| formula | symmetry | system | method | result |
|---|---|---|---|---|
| Hf₃NZr | No. 221 | - | DFT-PBEsol | density of states within about 0.2 eV of the Fermi level 0.801 states/eV per atom; shear modulus (Hill average) 83.26 GPa; Young's modulus (Hill average) 211.5 GPa; elastic constant C11 239.9 GPa; elastic constant C12 110.3 GPa; elastic constant C44 98.45 GPa |
| B2 CoAl | Pm-3m | +3% shear strain between [001] and [110] | MS-B86bl | density of states within about 0.2 eV of the Fermi level 0.414 states/eV per atom; mean Fermi velocity 2.895 10⁵ m/s; energy relative to the unstrained cell 5.111 meV/atom; shear stress 4.759 GPa |
| Ga₂Ir₃Zn | No. 123 | - | vdW-DF | density of states within about 0.2 eV of the Fermi level 0.188 states/eV per atom |
| AlCNb₂ MAX phase | No. 194 | - | DFT-PBEsol | density of states within about 0.2 eV of the Fermi level 0.398 states/eV per atom |
| AuHfPdPt | No. 119 | with the lattice vectors of HfPtPdCu | r²SCAN+rVV10 | density of states within about 0.2 eV of the Fermi level 0.259 states/eV per atom; mean Fermi velocity 7.234 10⁵ m/s |
| Au₂GaSnSr | No. 119 | - | DFT-HSE06 | density of states within about 0.2 eV of the Fermi level 0.373 states/eV per atom |
| SeTe₂ | No. 63 | - | r²SCAN+D3(BJ) | density of states within about 0.2 eV of the Fermi level 0.630 states/eV per atom |
| Ca₄FeN₂NiPt₂ | No. 139 | -0.8% (001) biaxial strain | DFT-r2SCAN | density of states within about 0.2 eV of the Fermi level 0.328 states/eV per atom; spin polarisation near the Fermi level 35.31 %; largest spin moment on one atom 2.373 μB; energy relative to the unstrained cell 19.96 meV/atom; mean in-plane stress, positive in tension -1.227 GPa |
| AlF₆K₂ | No. 164 | - | DFT-PBEsol | density of states within about 0.2 eV of the Fermi level 1.420 states/eV per atom; shear modulus (Hill average) 11.97 GPa; Young's modulus (Hill average) 31.61 GPa; elastic constant C11 51.67 GPa; elastic constant C12 23.83 GPa; elastic constant C13 19.50 GPa |
| AlCuRu | No. 129 | - | LAK | density of states within about 0.2 eV of the Fermi level 0.649 states/eV per atom |
| BNi₆Y₂ | No. 225 | - | DFT (LDA) | density of states within about 0.2 eV of the Fermi level 0.690 states/eV per atom |
| MoN₂Zr | No. 38 | - | DFT-r2SCAN | density of states within about 0.2 eV of the Fermi level 0.254 states/eV per atom |